First-principles data

Crystal; Case; Theory; Remark; Dopant or impurity segregation energy, bulk Ir substitutional site as zero (negative if trapped) [eV]
Ti at the Σ9 (221)[1-10] symmetric tilt grain boundary in fcc Ir; substituting on the most open Ir site, one solute atom per 0.89 nm²; r2SCAN meta-GGA; this method missed its lab check; 0.06